According to r²SCAN+rVV10, orthorhombic Ba3PdAs4 [Immm] has a plasma frequency of 1.17 eV, an rms Fermi velocity ⟨v_F²⟩^(1/2) of 2.64 ×10⁵ m/s, a λ × ρ0 of 103 ×10⁻¹⁶ Ω m², a minimum plasma energy ħω_p of 0.53 eV, a largest principal value of ωp of 1.73 eV and a best-axis ρλ of 52.0 ×10⁻¹⁶ Ω m².
According to r²SCAN+U, monoclinic Ca2CoTaO6 [P21/m] has a ΔE_hull of 37 meV/atom, a ρ_calc of 5.95 g cm⁻³ and a formation energy with SOC of -2.848 eV per atom.
According to r²SCAN+U shifted to the HSE06 gap, trigonal SrCeInBr6 [P-31c] has an index of refraction at 589 nm for light polarized perpendicular to the c-axis of 1.80 and a nc(589 nm) of 1.77.
According to DFT-r2SCAN, orthorhombic CaZr2IrO8 [Cmmm] has a rigidity modulus of 74.8 GPa, a Young's modulus of 198 GPa, a Poisson ratio of 0.32, a ρ_calc of 5.89 g cm⁻³, a bulk modulus of 183 GPa and a universal anisotropic index of 2.3.
According to DFT-r2SCAN, Ti2Ir3Zn2 [C2/m] has a worst-axis ρ0λ of 21.1 ×10⁻¹⁶ Ω m².
According to r²SCAN+rVV10, monoclinic Ba3La2PuTe6 [C2/m] has a n(Ba 5p) per atom summed over filled states of 6.0, a mean energy of the filled barium 5p states measured from the Fermi level of -14.58 eV, a n(La 5d) per atom summed over filled states of 2.1, a n(La 4f) per atom summed over filled states of 0.2, a mean energy of the filled lanthanum 4f states measured from the Fermi level of -2.52 eV and a n(Pu 6d) per atom summed over filled states of 2.0.
According to r²SCAN+U, monoclinic K3Sc2MoO6 [C2/m] has a n(K 3p) per atom summed over filled states of 5.9, an occupied K 3p band centre relative to the VBM of -13.77 eV, a n(Sc 3d) per atom summed over filled states of 1.2, an occupied Sc 3d band centre relative to the VBM of -3.48 eV, a n(Mo 4d) per atom summed over filled states of 4.1 and an occupied Mo 4d band centre relative to the VBM of -2.55 eV.
According to DFT-r2SCAN, tetragonal CoBe12 [I4/mmm] has a n(Co 3d) per atom summed over filled states of 7.9 and a mean energy of the filled cobalt 3d states measured from the Fermi level of -2.00 eV.
According to DFT-r2SCAN, tetragonal TiCoNiGe [I-4m2] has an unscreened Drude ħω_p of 3.14 eV, a smallest principal value of unscreened ħω_p of 2.69 eV, an energy of the lowest-lying plasmon of 18.71 eV, a solar absorptance αs (opaque) of 48 %, a light transmittance τv of a 10 nm layer of 20 % and a spectral width of the hyperbolic regime of 0.00 eV.
According to DFT-r2SCAN, monoclinic Bi2Cu(SeO3)4 [P21/c] has a Js of 0.039 T.
According to DFT-r2SCAN, orthorhombic CaYPtZn [Amm2] has a mean atomic volume of 23.3 Å3/atom.
According to DFT-r2SCAN, orthorhombic Y3Cu3Ga8 [Immm] has a worst-axis ρ0λ of 34.5 ×10⁻¹⁶ Ω m².
At the r²SCAN+U+rVV10 shifted to the HSE06 gap level, orthorhombic BaMnO2At [Cmcm] shows a photon energy at which the direct absorption coefficient reaches 1 μm⁻¹ of 3.34 eV, a calculated absorption edge offset above Eg of 0.12 eV, a photon energy at which the direct absorption coefficient reaches 10 μm⁻¹ of 4.59 eV, an α at 589 nm (direct transitions only) of 0.00 per μm and an ideal PCE at 0.5 μm absorber thickness (direct transitions only) of 1.9 %.
At the DFT-r2SCAN level, trigonal ScInIrO6 [P-31c] shows a Pugh's ratio B/G of 2.34, a longitudinal wave speed cL of 6.14 km s⁻¹, a sound velocity vT (shear mode) of 3.20 km s⁻¹, a vm of 3.58 km s⁻¹, a ΘD of 468 K and a minimum lattice thermal conductivity of 1.3 W/m·K.
According to r²SCAN+U, trigonal KMnInF6 [P-31c] has a depth of the other spin channel's band edge below the valence band maximum of 2.93 eV and an onset of opposite-spin states above the bottom of the conduction band of 0.21 eV.
According to r²SCAN+U, rhombohedral Cs2MnZr3O8 [R3m] has a shortest Zr–O distance of 2.09 Å, a shortest Mn–O distance of 2.13 Å and a shortest Cs–O distance of 2.93 Å.